DFT results

According to r2SCAN+rVV10, BiSbBr2F4 in P1, no. 1 has a formation energy of -1.93 eV atom⁻¹.
According to DFT-LDA, Ca3Mg3PdAl2 intermetallic in P-62m, no. 189 has a formation energy of -0.32 eV atom⁻¹.
At the DFT (r2SCAN) level, technetium iron phosphide (Tc2FeP4) in C2/m, no. 12 shows a formation energy of -0.52 eV atom⁻¹.
At the r2SCAN+rVV10 level, Ag3TeI in Pmmn, no. 59 shows a formation energy of -0.09 eV atom⁻¹.